crystal & symmetry & system & functional & remark & result & expt. \\
\hline
TeO2 & C2 & at 3 GPa & hybrid DFT (HSE06) & - & calculated band gap 4.21 eV & TeO2 (amorphous) at ambient pressure: optical gap = 3.37 eV \\
Ba2LaRuO6 & R-3 & -0.75% biaxial strain in the (0001) plane & DFT (LDA) & not the ground state & net magnetic moment μ 0.29 μ_B/atom & - \\